Calculated properties

gaseous GeH2(GeH3), name: (germyl)dihydridogermanium by binary-encounter-Bethe (BEB) theory on G0W0 levels//ωB97X-D3(BJ) (remark: not checked against measurements) -> peak position of the electron-impact ionization cross section 54 eV
elementary step N2O* → N2* + O* on the Rh(111) surface precovered by 2.5 Me-amd nm⁻², 1.57 nm² cell, Me-amd: N,N'-dimethylacetamidinate by harmonic transition-state theory on RPBE//rev-vdW-DF2 -> lg(k_rev/s⁻¹) at 300 °C, site-normalised, unit coverages -9.4, decadic logarithm of the reactive sticking coefficient at 300 °C in the absence of blocking by the layer -6.0